Simulation summary

With r2SCAN+rVV10 shifted to the HSE06 gap, we obtain for SrCaS2 (P4/nmm) an absorption threshold for vertical transitions at α = 1 μm⁻¹ of 3.97 eV, a theoretical absorption edge offset above E_g of 0.58 eV, an absorption threshold for vertical transitions at α = 10 μm⁻¹ of 4.15 eV, an α_dir(589 nm) of 0.00 per μm and a η_max of an ideal 0.5 μm thick solar cell (direct transitions only) of 0.1 %.
Calculations on Ba(IO₃)F (P2₁/c) with r2SCAN+rVV10 yield a mean atomic volume of 16.4 Å³/atom.